DFT results

1. monoclinic Bi2PbAgTe4 (P2/m), at 2 GPa: DFT (PBEsol) a 7.480 Å, length of lattice vector b 4.556 Å, unit-cell edge length c 7.440 Å, crystallographic density Dx 8.755 g cm⁻³, average nearest-neighbor distance ⟨dNN⟩ 3.039 Å, average nearest-neighbor distance at the 6-coordinate Pb site 3.108 Å
2. trigonal SnAl2Rh2 (P-3m1): DFT (PBEsol) (remark: without LO-TO splitting) highest Γ-point phonon frequency 336 cm-1
3. tetragonal NbTl2Br4I2 (I4/mmm): DFT (PBEsol) average volume per atom 32.0 A^3/atom
4. tetragonal beryllium oxide (P4_2/mnm): DFT (r2SCAN) calculated minimum direct band gap 8.078 eV; vs experimental value: BeO (P63mc): band gap 10.6 eV
5. AuGaS2 (I-42d): rSCAN calculated band gap Eg 0.39 eV
6. triclinic C24H10F24N10Ir2 (P-1): vdW-DF-cx calculated band gap Eg 2.89 eV
7. tetragonal ZnCd2Mg3Te6 (P-4m2): DFT (PBEsol) average volume per atom 32.5 A^3/atom
8. tetragonal Sn3MgO4 (I4mm): r2SCAN+D3(BJ) a 3.816 Å, unit-cell edge length c 18.70 Å, crystallographic density Dx 5.422 g cm⁻³, average nearest-neighbor distance ⟨dNN⟩ 2.121 Å, shortest Sn–X distance (X in the first shell) 2.181 Å, longest Sn bond length in the first coordination shell 2.272 Å